- a-InGaZnO$_4$ obtained at a quenching rate of 3 K ps⁻¹, O atom (bonded to 2 In and 2 Zn; 3.59 Å from the defect) at interstitial H (charge -1; as a hydroxyl; nearest metals Zn at 2.3 Å, Zn at 2.5 Å, In at 2.6 Å, In at 2.6 Å and Ga at 3.0 Å): r²SCAN (remark: not checked against measurements; a learned potential made the glass; it may ionize in a larger cell; metals trap two of the electrons, and in HSE06 such forms are almost never as stable as charge +1; without the cell's charged background, about 0.2 eV higher per unit of positive charge; with the core hole its sign may differ) ΔE$_B$(O 1s, initial state) with respect to the pristine-film O average -0.61 eV, initial-state chemical shift of the O 1s XPS binding energy from the same atom's defect-free value -0.03 eV
- densified vitreous SiO$_2$, one HCl molecule, closest guest–host pair H···O at 2.03 Å, in one cell's bottleneck, bounded by a ring of 11 Si plus 11 O and centred 1.39 Å from the nearest atom of the glass without the guest: PBE0-D3(BJ) on r2SCAN+rVV10 geometries (remark: not checked against measurements; the glass is a bond-switching model; for the intact gas, which may also react with the glass) activation energy of permeability (peak of the lowest-barrier path across the glass, gas-phase reference) 3.13 eV, E$_a$ for diffusion (highest transition state on the easiest route through the glass vs. the most stable site) 2.86 eV